Simulation summary

Compound  Space group  System  Method  Remark  E(-/0) - E_VBM [eV]  E_CBM - E(-/0) [eV]
InGaZnO4  P2/m  Co on Ga's site, with its cations ordered, net spin 4 μB at charge 0 and 3 μB at charge -1  DFT (r2SCAN)  this method missed its lab check  1.55  0.24